Q: What does rev-vdW-DF2 give for a bilayer of GaSe-type Ga2SSe (Se-Ga-Ga-S from the bottom) on GaSe in AbbA BaaB stacking (sites lettered from the bottom, anions in capitals, strained to a common lattice) (remark: not checked against measurements; sensitive to the choice of valence shells)?
A: The spacing of the atomic planes bounding the van der Waals gap is 3.262 Å.

Q: What does optB86b-vdW give for a bilayer of α-In2Se3-type Ga2Te3 (fourfold side down) in AbBcA BcCaB stacking (stacking written from the bottom layer up, anion sites capitalized) (remark: not checked against measurements; rough, as the gap is nearly or fully closed; a layer's own planes slip at some shifts, so it may keep its form only by symmetry; sensitive to the choice of valence shells)?
A: The spacing of the atomic planes bounding the van der Waals gap is 3.180 Å.

Task: estimate the DFT-LDA result for HfSSe (S-Hf-Se from the top) on HfSe2 in the AbC AbC stacking (stacking sequence read from the bottom up, capital letters denote anions, lattice-matched by strain) (remark: not checked against measurements; rough, as the gap is nearly or fully closed).
Answer: spacing of the atomic planes bounding the van der Waals gap 2.852 Å, out-of-plane potential difference (top minus bottom, in vacuum) 60.9 mV, rigid-layer shear mode frequency 18.3 1/cm and rigid-layer breathing mode frequency 32.9 1/cm

Q: What does DFT-LDA give for the AbC AcB antiparallel stacking of bilayer CdI2-type PbBr2 (stacking written from the bottom layer up, anion sites capitalized) (remark: not checked against measurements)?
A: The spacing of the atomic planes bounding the van der Waals gap is 2.765 Å, the out-of-plane potential difference (top minus bottom, in vacuum) is -33.0 mV, the rigid-layer shear mode frequency is 14.8 1/cm, the rigid-layer breathing mode frequency is 24.6 1/cm and the difference in mean electrostatic potential at the atomic sites (upper layer minus lower) is -36.9 mV.

Task: estimate the rev-vdW-DF2 result for ML GaS atop polar ML CuBiP2S6 (√3×√3 GaS on the Cu-free side of the 1×1 polar layer, rotated 30°, polar layer strained to match and polarized away from the interface) (remark: not checked against measurements).
Answer: spacing of the atomic planes bounding the van der Waals gap 3.120 Å and electrostatic potential offset of the upper vacuum from the lower vacuum -0.281 V

Q: What does rev-vdW-DF2 give for a SnSSe/GaSe van der Waals bilayer in AbbA BaC stacking, upper SnSSe layer with Se facing GaSe, S facing vacuum and Sn in between (stacking sequence read from the bottom up, capital letters denote anions, lattice-matched by strain) (remark: not checked against measurements; sensitive to the choice of valence shells)?
A: The spacing of the atomic planes bounding the van der Waals gap is 3.158 Å.

Q: What does r2SCAN+rVV10 give for a bilayer of HfSSe (S-Hf-Se from the bottom) in AbC BaC stacking (sites lettered from the bottom, anions in capitals)?
A: The spacing of the atomic planes bounding the van der Waals gap is 3.147 Å, the rigid-layer shear mode frequency is 12.6 1/cm and the rigid-layer breathing mode frequency is 28.4 1/cm.

Q: What does DFT-LDA give for a parallel bilayer of CdI2-type ZnBr2 on ZrS2 in AbC AbC stacking (sites lettered from the bottom, anions in capitals, strained to a common lattice) (remark: not checked against measurements)?
A: The spacing of the atomic planes bounding the van der Waals gap is 2.953 Å, the out-of-plane potential difference (top minus bottom, in vacuum) is 133.3 mV, the rigid-layer shear mode frequency is 17.7 1/cm and the rigid-layer breathing mode frequency is 36.1 1/cm.

Task: estimate the r2SCAN+rVV10 result for a bilayer of H-MoSeTe (Se-Mo-Te from the bottom) in AbA BaB stacking (stacking written from the bottom layer up, anion sites capitalized).
Answer: spacing of the atomic planes bounding the van der Waals gap 3.387 Å, rigid-layer shear mode frequency 16.3 1/cm and rigid-layer breathing mode frequency 27.4 1/cm

Q: What does DFT-LDA give for PtSSe (Se-Pt-S from the top) on PtSe2 in the AbC AbC stacking (stacking sequence read from the bottom up, capital letters denote anions, lattice-matched by strain) (remark: not checked against measurements)?
A: The spacing of the atomic planes bounding the van der Waals gap is 2.210 Å, the out-of-plane potential difference (top minus bottom, in vacuum) is 361.9 mV, the rigid-layer shear mode frequency is 37.0 1/cm and the rigid-layer breathing mode frequency is 39.6 1/cm.

Task: estimate the DFT-LDA result for a bilayer of MoSiGeN4 (N-Si-N-Mo-N-Ge-N from the bottom) in AbBcBbA BaAcAaB stacking (sites lettered from the bottom, anions in capitals) (remark: not checked against measurements).
Answer: spacing of the atomic planes bounding the van der Waals gap 2.777 Å, out-of-plane potential difference (top minus bottom, in vacuum) -1132.6 mV, rigid-layer shear mode frequency 24.1 1/cm and rigid-layer breathing mode frequency 30.4 1/cm

Task: estimate the rev-vdW-DF2 result for a HfSSe/GaSe van der Waals bilayer in AbbA BaC stacking, upper HfSSe layer with Se facing GaSe, S facing vacuum and Hf in between (stacking sequence read from the bottom up, capital letters denote anions, lattice-matched by strain) (remark: not checked against measurements; sensitive to the choice of valence shells).
Answer: spacing of the atomic planes bounding the van der Waals gap 3.226 Å